Relaxed structures from a DFT study of B on Mg's site next to a vacancy of Mg in MgO (Fm-3m)

They can include metastable forms, forms that only their symmetry keeps from distorting, and reference structures, such as a clean host or a free molecule. Many lattices were held, and may come from another functional. Learned potentials proposed many of the starting structures, and made any amorphous part.

A supercell with the defect (1 B, 78 Mg and 80 O atoms, net moment 1 μB), relaxed in HSE06:
159
Lattice="4.2038 8.4076 -8.4076 8.4076 8.4076 4.2038 8.4076 -8.4076 4.2038" pbc="T T T"
Mg 4.219 8.366 -8.359
O 6.458 6.315 -6.313
Mg 6.257 8.358 -6.314
Mg 8.406 10.502 -6.292
O 8.443 12.614 -6.283
B 3.584 5.687 -5.828
O 4.071 6.175 -4.556
Mg 6.328 6.295 -4.295
O 8.407 2.096 -4.204
Mg 10.526 2.101 -4.206
O 6.276 4.207 -4.21
Mg 8.42 4.202 -4.213
O 10.51 4.204 -4.204
Mg 12.607 4.201 -4.205
O 8.425 6.299 -4.198
Mg 10.512 6.3 -4.205
O 6.273 8.379 -4.217
Mg 8.404 8.402 -4.21
O 10.522 8.389 -4.217
Mg 12.613 8.401 -4.197
O 8.412 10.511 -4.2
O 12.602 10.558 -4.169
O 10.51 12.609 -4.218
Mg 4.162 4.109 -4.118
Mg 10.508 10.471 -4.149
O 6.251 6.3 -2.155
O 8.456 -0.048 -2.1
Mg 10.595 0.023 -2.095
O 12.621 0.153 -2.108
O 2.111 2.09 -2.086
Mg 4.191 2.076 -2.087
O 6.308 2.092 -2.114
Mg 8.418 2.093 -2.112
O 10.495 2.122 -2.1
Mg 12.624 2.139 -2.113
O 14.735 2.124 -2.096
O 4.214 4.22 -2.086
Mg 6.308 4.203 -2.12
O 8.397 4.205 -2.114
Mg 10.506 4.207 -2.107
O 12.61 4.215 -2.103
Mg 14.718 4.203 -2.091
Mg 8.397 6.306 -2.122
O 10.509 6.297 -2.102
Mg 12.613 6.301 -2.096
O 14.731 6.304 -2.087
Mg 16.829 6.305 -2.077
Mg 6.298 8.408 -2.128
O 8.386 8.389 -2.115
Mg 10.495 8.376 -2.099
O 12.627 8.386 -2.102
Mg 14.712 8.412 -2.091
O 16.816 8.41 -2.091
O 10.52 10.388 -2.117
Mg 12.543 10.467 -2.102
Mg 8.46 10.562 -2.109
O 14.666 10.553 -2.096
Mg 14.737 12.696 -2.093
O 12.571 12.918 -2.072
Mg 12.598 0.027 -0.087
Mg 10.493 10.562 -0.057
Mg 6.305 -2.114 -0.009
O 8.416 -2.106 -0.018
O 2.107 0.001 -0.001
Mg 4.198 -0.01 0.009
O 6.32 0.003 -0.003
Mg 8.415 -0.001 -0.011
O 10.514 -0.026 0
Mg 2.095 2.086 0.014
O 4.216 2.106 0.003
Mg 6.309 2.085 -0.02
O 8.405 2.098 -0.006
Mg 10.507 2.111 -0.001
O 12.598 2.121 0.012
Mg 14.706 2.098 -0.003
Mg 4.195 4.19 0.005
O 6.304 4.204 -0.039
Mg 8.416 4.202 -0.026
O 10.497 4.206 0.001
Mg 12.604 4.209 0.004
O 14.696 4.21 -0.011
Mg 6.308 6.321 -0.017
O 8.39 6.3 -0.022
Mg 10.508 6.308 -0.001
O 12.611 6.305 -0.001
Mg 14.704 6.305 0.008
O 16.87 6.295 0.035
Mg 19.001 6.337 0.012
Mg 8.41 8.422 -0.019
O 10.507 8.398 0
Mg 12.598 8.4 0.003
O 14.722 8.406 0.001
Mg 16.835 8.398 0.015
O 18.926 8.396 0.015
O 12.608 10.511 -0.019
Mg 14.716 10.508 -0.013
O 10.519 -4.195 0.147
Mg 10.418 -2.142 0.09
Mg 16.78 4.199 0.055
Mg 6.307 4.202 1.965
Mg 6.319 -4.215 2.089
O 8.4 -4.197 2.113
Mg 10.489 -4.228 2.138
Mg 4.242 -2.09 2.088
O 6.321 -2.101 2.094
Mg 8.393 -2.112 2.118
O 10.527 -2.088 2.126
O 4.231 0.02 2.104
Mg 6.312 0.002 2.102
O 8.413 0.005 2.107
Mg 10.51 0.01 2.106
O 12.597 -0.046 2.059
O 6.315 2.131 2.119
Mg 8.405 2.112 2.115
O 10.498 2.105 2.109
Mg 12.603 2.098 2.096
O 14.69 2.083 2.093
O 8.377 4.195 2.094
Mg 10.507 4.218 2.107
O 12.596 4.202 2.108
Mg 14.681 4.19 2.107
O 16.697 4.212 2.087
Mg 16.779 6.235 2.099
O 6.297 6.279 2.095
Mg 8.419 6.323 2.071
O 10.516 6.302 2.084
Mg 12.597 6.311 2.11
O 14.699 6.316 2.096
O 19.222 6.267 2.132
O 8.399 8.419 2.077
Mg 10.497 8.409 2.098
O 12.614 8.412 2.099
Mg 14.716 8.396 2.098
Mg 12.6 -2.107 2.203
Mg 16.872 4.186 4.146
O 8.409 6.309 4.061
O 8.41 -6.288 4.19
O 10.52 -4.198 4.219
O 8.416 -2.103 4.209
Mg 10.504 -2.098 4.23
O 12.613 -2.103 4.228
O 10.509 0.009 4.214
Mg 12.609 0.011 4.217
O 14.7 -0.009 4.193
Mg 10.498 2.121 4.222
O 12.599 2.095 4.202
Mg 14.719 2.106 4.19
O 16.815 2.104 4.19
O 10.495 4.212 4.222
Mg 12.609 4.213 4.21
O 14.706 4.199 4.207
Mg 8.436 4.288 4.218
O 12.63 6.308 4.189
Mg 10.464 6.322 4.255
Mg 14.728 0.007 6.306
Mg 12.613 2.111 6.307
O 14.713 2.093 6.302
Mg 16.823 2.098 6.303
O 12.63 4.189 6.309
